DFT results

Calculations on CCCC(ads) → CCC(ads) + C(ads) on Si-terminated CoSi2(111) with harmonic transition-state theory on rev-vdW-DF2 (remark: this method missed its lab check on barriers; the surface itself rearranges; the saddle has no imaginary mode on a rigid slab) yield a log10 k_fwd (s⁻¹) at 200 °C of -5.4, a log10 k_fwd (s⁻¹) at 300 °C of -2.2, a log10 k_fwd (s⁻¹) at 400 °C of 0.1 and a log10 of the reverse rate coefficient in s⁻¹ per surface site at 300 °C, for unit coverages of the reacting species of 9.2.
With harmonic transition-state theory on r2SCAN+rVV10//rev-vdW-DF2, we obtain for the elementary step SiH3OC(CH3)(CHC(CH3)(O))(ads) → acac(ads) + SiH3(ads) on the Rh(211) surface (acac: acetylacetonate) (remark: the same calculation in rev-vdW-DF2 missed its lab check on barriers; a lower, chelated state may have been missed; the path may rise further; it probably has a faster way to split; only an estimate, as no saddle converged; the slab's lower magnetic state isn't used; further bonds break past the saddle) a log10 k_fwd (s⁻¹) at 200 °C of 11.8, a log10 k_fwd (s⁻¹) at 300 °C of 12.0 and a log10 k_fwd (s⁻¹) at 400 °C of 12.1.
With harmonic transition-state theory on rev-vdW-DF2, we obtain for the reaction acac* → CH3C(O)CHC(CH2)O* + H* on Al/Co-terminated CoAl(110) (acac: acetylacetonate) (remark: this method missed its lab check on barriers) a log10 k_fwd (s⁻¹) at 200 °C of 8.0, a log10 k_fwd (s⁻¹) at 300 °C of 8.9, a log10 k_fwd (s⁻¹) at 400 °C of 9.5 and a log10 of the reverse rate coefficient in s⁻¹ per surface site at 300 °C, for unit coverages of the reacting species of 4.8.
Calculations on the reaction Al(C2H5)Br* → Al(C2H5)* + Br* on Al/Sc-terminated Al3Sc(111) with harmonic transition-state theory on optB88-vdW//rev-vdW-DF2 (remark: the same calculation in rev-vdW-DF2 missed its lab check on barriers) yield a log10 k_fwd (s⁻¹) at 200 °C of 11.4, a log10 k_fwd (s⁻¹) at 300 °C of 11.6, a log10 k_fwd (s⁻¹) at 400 °C of 11.8 and a log10 of the reverse rate coefficient in s⁻¹ per surface site at 300 °C, for unit coverages of the reacting species of 11.3.
With harmonic transition-state theory on RPBE//rev-vdW-DF2, we obtain for the reaction Ni(CH2CHCH2)2* + O* → Ni(CH2CHCH2)(CH2CHCH)* + OH* on Ni(111) a lg(kf/s⁻¹) at 200 °C, site-normalised, unit coverages of 2.9, a lg(kf/s⁻¹) at 300 °C, site-normalised, unit coverages of 4.8, a lg(kf/s⁻¹) at 400 °C, site-normalised, unit coverages of 6.1 and a log10 of the reverse rate coefficient in s⁻¹ per surface site at 300 °C, for unit coverages of the reacting species of 0.4.
With harmonic transition-state theory on rev-vdW-DF2, we obtain for BBr2* dissociation to BBr* + Br* at the (321) surface of molybdenum (remark: this method missed its lab check on barriers) a log10 k_fwd (s⁻¹) at 200 °C of 12.2, a log10 k_fwd (s⁻¹) at 300 °C of 12.3, a log10 k_fwd (s⁻¹) at 400 °C of 12.3 and a log10 of the reverse rate coefficient in s⁻¹ per surface site at 300 °C, for unit coverages of the reacting species of -4.7.
With harmonic transition-state theory on rev-vdW-DF2, we obtain for the formation of CHCHC* and an adsorbed hydrogen atom from CH2CHC* on silicon-terminated C49-type TiSi2(021) (Miller indices for a < c < b) (remark: this method missed its lab check on barriers) a log10 k_fwd (s⁻¹) at 200 °C of 4.7, a log10 k_fwd (s⁻¹) at 300 °C of 6.1, a log10 k_fwd (s⁻¹) at 400 °C of 7.2 and a log10 of the reverse rate coefficient in s⁻¹ per surface site at 300 °C, for unit coverages of the reacting species of 3.3.
With harmonic transition-state theory on r2SCAN+rVV10//rev-vdW-DF2, we obtain for CH3CH(CH3)OH* dissociation to CH3C(CH3)OH* + H* at the (111) surface of iridium (remark: the same calculation in rev-vdW-DF2 missed its lab check on barriers) a log10 k_fwd (s⁻¹) at 200 °C of 6.1, a log10 k_fwd (s⁻¹) at 300 °C of 7.4, a log10 k_fwd (s⁻¹) at 400 °C of 8.4, a log10 of the reverse rate coefficient in s⁻¹ per surface site at 300 °C, for unit coverages of the reacting species of 4.6 and a log10 of the probability of reaction per surface impingement from the gas at 300 °C of -0.4.
With harmonic transition-state theory on optB88-vdW//rev-vdW-DF2, we obtain for the dissociation step *Ru(C2H5)(CO)2 → *Ru(CO)2 + *C2H5 on the (0001) facet of Ru (remark: the same calculation in rev-vdW-DF2 missed its lab check on barriers) a log10 k_fwd (s⁻¹) at 200 °C of 4.7, a log10 k_fwd (s⁻¹) at 300 °C of 6.3, a log10 k_fwd (s⁻¹) at 400 °C of 7.4 and a log10 of the reverse rate coefficient in s⁻¹ per surface site at 300 °C, for unit coverages of the reacting species of 8.1.
Calculations on Hf(NH2)Cl2(ads) → Hf(NH2)Cl(ads) + Cl(ads) on HfN(100) with mixed Hf/N termination with harmonic transition-state theory on optB88-vdW//rev-vdW-DF2 (remark: the same calculation in rev-vdW-DF2 missed its lab check on barriers) yield a log10 k_fwd (s⁻¹) at 200 °C of 9.7, a log10 k_fwd (s⁻¹) at 300 °C of 10.2 and a log10 k_fwd (s⁻¹) at 400 °C of 10.6.
Calculations on *SiI2CH3 → *CH3 + *SiI2 on the Si-terminated (10-12) facet of TaSi2 with harmonic transition-state theory on RPBE//rev-vdW-DF2 yield a log10 k_fwd (s⁻¹) at 200 °C of 2.4, a log10 k_fwd (s⁻¹) at 300 °C of 4.2, a log10 k_fwd (s⁻¹) at 400 °C of 5.4 and a log10 of the reverse rate coefficient in s⁻¹ per surface site at 300 °C, for unit coverages of the reacting species of 6.1.
With harmonic transition-state theory on optB88-vdW//rev-vdW-DF2, we obtain for Al(acac)I* → Al(acac)* + I* on the Al/Rh-terminated RhAl(110) surface (acac: acetylacetonate) (remark: the same calculation in rev-vdW-DF2 missed its lab check on barriers; a pose with a barely broken bond is lower; an earlier saddle may be higher) a log10 k_fwd (s⁻¹) at 200 °C of 12.9, a log10 k_fwd (s⁻¹) at 300 °C of 12.9 and a log10 k_fwd (s⁻¹) at 400 °C of 12.8.
Calculations on the reaction CO* → C* + O* on Si-terminated PtSi(011) (axes b < a < c) with harmonic transition-state theory on optB88-vdW//rev-vdW-DF2 (remark: the same calculation in rev-vdW-DF2 missed its lab check on barriers; the surface itself rearranges; a much lower path may exist) yield a log10 k_fwd (s⁻¹) at 200 °C of -11.1, a log10 k_fwd (s⁻¹) at 300 °C of -7.1, a log10 k_fwd (s⁻¹) at 400 °C of -4.3, a log10 of the reverse rate coefficient in s⁻¹ per surface site at 300 °C, for unit coverages of the reacting species of 1.3 and a log10 of the probability of reaction per surface impingement from the gas at 300 °C of -17.6.
Calculations on WOBr3* dissociation to WBr3* + O* at the (110) surface of tungsten with harmonic transition-state theory on rev-vdW-DF2 (remark: this method missed its lab check on barriers; a bond is so stretched that an adsorbate may be little more than its pieces; the barrier may be far too high, as the path may not begin at the reactant's lowest pose; no saddle, as the path falls straight to the products; a reactant or product has no intact minimum; further bonds break past the saddle) yield a log10 k_fwd (s⁻¹) at 200 °C of 8.0, a log10 k_fwd (s⁻¹) at 300 °C of 8.8 and a log10 k_fwd (s⁻¹) at 400 °C of 9.3.
Calculations on the reaction Ni(iPr-amd)2* → Ni(CH3CH(CH3)NC(CH3)NC(CH3)CH3)(iPr-amd)* + H* on Ni-terminated δ-Ni2Si(100) (axes b < a < c) (iPr-amd: N,N'-diisopropylacetamidinate) with harmonic transition-state theory on rev-vdW-DF2 (remark: this method missed its lab check on barriers; the barrier may be too low, as DFT didn't follow the whole path) yield a log10 k_fwd (s⁻¹) at 200 °C of 4.4, a log10 k_fwd (s⁻¹) at 300 °C of 5.8, a log10 k_fwd (s⁻¹) at 400 °C of 6.9, a log10 of the reverse rate coefficient in s⁻¹ per surface site at 300 °C, for unit coverages of the reacting species of -1.7 and a log10 of the probability of reaction per surface impingement from the gas at 300 °C of 0.0.
With harmonic transition-state theory on r2SCAN+rVV10//rev-vdW-DF2, we obtain for the reaction SiOC(CH3)(CHC(CH3)(O))* → acac* + Si* on Si-terminated NiSi2(111) (acac: acetylacetonate) (remark: the same calculation in rev-vdW-DF2 missed its lab check on barriers) a log10 k_fwd (s⁻¹) at 200 °C of 2.1, a log10 k_fwd (s⁻¹) at 300 °C of 4.2, a log10 k_fwd (s⁻¹) at 400 °C of 5.7 and a log10 of the reverse rate coefficient in s⁻¹ per surface site at 300 °C, for unit coverages of the reacting species of 5.3.